Calculated properties

formula, symmetry, system, method, remark, ²⁹Si isotropic hyperfine coupling constant [MHz], axial component b of the ²⁹Si hyperfine tensor (A∥ = a + 2b) [MHz]
diamond cubic silicon, -, "complex formed by H in an interstitial position and C in an interstitial position, charge 0, spin 1/2, about C1 symmetry, nucleus: Si with 4 Si at 2.33 to 2.36 Å, 3.69 Å from the atom with the most spin", HSE06, the isotropic part lacks core polarization, -26.8, -3.13
beta-Si3N4, P63/m, "Si on N's site next to interstitial H, charge -1, spin 1/2, on the N site with 3 Si at a mean 1.74 Å, about C1 symmetry, nucleus: Si with 4 N at 1.71 to 1.74 Å, 4.75 Å from the atom with the most spin", DD-PBE0 on HSE06 geometries, this charge is never the stable one; the isotropic part lacks core polarization, -21.6, -1.23